Calculated properties

[r²SCAN+rVV10] bare amorphous InGaZnO4, surface Ga atom (bonded to 4 O, and to N of the adsorbate; 1.7 Å below the adsorbate-free surface's top heavy atom) beside intact adsorbed HfCp(NMe2)3, coverage 0.86 per nm² (remark: one small patch, and a learned potential made the glass): shortest bond length Ga-O = 1.85 Å, longest bond length Ga-O = 2.12 Å, bond length Ga-N (to the adsorbate) = 1.99 Å
[r2SCAN] bixbyite In₂O₃, (V_O–Cl_O) defect complex, in the lowest-energy configuration along its migration path (remark: a rival form or path lies close; not checked against measurements): lowest principal value of the elastic dipole (positive if it expands the crystal) (charge +3, Fermi level at the valence band top) = 11.0 eV, middle principal value of the elastic dipole (positive if it expands the crystal) (charge +3, Fermi level at the valence band top) = 17.7 eV, highest principal value of the elastic dipole (positive if it expands the crystal) (charge +3, Fermi level at the valence band top) = 21.7 eV